DFT results

[r²SCAN+rVV10] triclinic C12H14N2O5 in No. 2: number of electrons in occupied 2p states per C atom = 2.7, centroid of the occupied C 2p PDOS (E_VBM = 0) = -4.32 eV, number of electrons in occupied 1s states per H atom = 0.7, centroid of the occupied H 1s PDOS (E_VBM = 0) = -4.87 eV, number of electrons in occupied 2p states per O atom = 4.5, centroid of the occupied O 2p PDOS (E_VBM = 0) = -3.09 eV
[r²SCAN+rVV10] orthorhombic Tm2Te3 (thulium(III) telluride) in No. 70: number of electrons in occupied 5d states per Tm atom = 1.9, number of electrons in occupied 5s states per Te atom = 1.7, centroid of the occupied Te 5s PDOS (E_VBM = 0) = -10.65 eV, number of electrons in occupied 5p states per Te atom = 4.6, centroid of the occupied Te 5p PDOS (E_VBM = 0) = -2.20 eV
[r²SCAN+rVV10] Th3BSe2 in C2/m: number of electrons in occupied 6d states per Th atom = 2.7, band center ε_6d − EF of occupied Th states = -2.81 eV, number of electrons in occupied 5f states per Th atom = 0.5, band center ε_5f − EF of occupied Th states = -1.93 eV, number of electrons in occupied 2p states per B atom = 2.4, band center ε_2p − EF of occupied B states = -1.47 eV
[DFT (r2SCAN)] tetragonal PtAg2Zn5 in No. 139: number of electrons in occupied 5d states per Pt atom = 9.4, band center ε_5d − EF of occupied Pt states = -3.73 eV, number of electrons in occupied 4d states per Ag atom = 9.9, band center ε_4d − EF of occupied Ag states = -5.45 eV, number of electrons in occupied 3d states per Zn atom = 10, band center ε_3d − EF of occupied Zn states = -7.86 eV
[DFT (r2SCAN)] orthorhombic MgPd4Au in No. 65: number of electrons in occupied 4d states per Pd atom = 9.4, band center ε_4d − EF of occupied Pd states = -2.35 eV, number of electrons in occupied 5d states per Au atom = 9.7, band center ε_5d − EF of occupied Au states = -4.48 eV
[r²SCAN+rVV10] rhombohedral CsInAl2Cl8 in No. 148: number of electrons in occupied 5p states per Cs atom = 6.0, centroid of the occupied Cs 5p PDOS (E_VBM = 0) = -6.65 eV, number of electrons in occupied 5s states per In atom = 2.0, centroid of the occupied In 5s PDOS (E_VBM = 0) = -1.40 eV, number of electrons in occupied 5p states per In atom = 0.6, number of electrons in occupied 3p states per Al atom = 1.5
[DFT (r2SCAN)] hexagonal Y3Mg3Au2Ga in No. 189: number of electrons in occupied 4d states per Y atom = 2.2, band center ε_4d − EF of occupied Y states = -1.99 eV, number of electrons in occupied 5d states per Au atom = 9.6, band center ε_5d − EF of occupied Au states = -5.08 eV, number of electrons in occupied 4s states per Ga atom = 1.5, band center ε_4s − EF of occupied Ga states = -6.50 eV
[DFT (r2SCAN)] Ti5Ta4Nb2 in P-1: number of electrons in occupied 3d states per Ti atom = 2.9, band center ε_3d − EF of occupied Ti states = -1.12 eV, number of electrons in occupied 5d states per Ta atom = 4.1, band center ε_5d − EF of occupied Ta states = -1.69 eV, number of electrons in occupied 4d states per Nb atom = 4.4, band center ε_4d − EF of occupied Nb states = -1.62 eV
[DFT (r2SCAN)] tetragonal CoNi9Ga2 in No. 123: number of electrons in occupied 3d states per Co atom = 7.7, band center ε_3d − EF of occupied Co states = -3.02 eV, number of electrons in occupied 3d states per Ni atom = 8.8, band center ε_3d − EF of occupied Ni states = -2.19 eV, number of electrons in occupied 4s states per Ga atom = 1.3, band center ε_4s − EF of occupied Ga states = -7.58 eV
[r²SCAN+rVV10] orthorhombic C2H9B7Sb2 in No. 33: number of electrons in occupied 2p states per B atom = 2.4, centroid of the occupied B 2p PDOS (E_VBM = 0) = -4.74 eV, number of electrons in occupied 2p states per C atom = 3.4, centroid of the occupied C 2p PDOS (E_VBM = 0) = -5.02 eV, number of electrons in occupied 5s states per Sb atom = 1.7, centroid of the occupied Sb 5s PDOS (E_VBM = 0) = -7.67 eV
[DFT (r2SCAN)] monoclinic FrHS2O6F2 in No. 15: number of electrons in occupied 1s states per H atom = 0.4, centroid of the occupied H 1s PDOS (E_VBM = 0) = -8.75 eV, number of electrons in occupied 3p states per S atom = 1.3, centroid of the occupied S 3p PDOS (E_VBM = 0) = -5.94 eV, number of electrons in occupied 2p states per O atom = 4.8, centroid of the occupied O 2p PDOS (E_VBM = 0) = -2.55 eV
[DFT (r2SCAN)] orthorhombic ScVPt2Sn2 in No. 31: number of electrons in occupied 5s states per Sn atom = 1.4, centroid of the occupied Sn 5s PDOS (E_VBM = 0) = -7.69 eV, number of electrons in occupied 5p states per Sn atom = 3.0, centroid of the occupied Sn 5p PDOS (E_VBM = 0) = -2.91 eV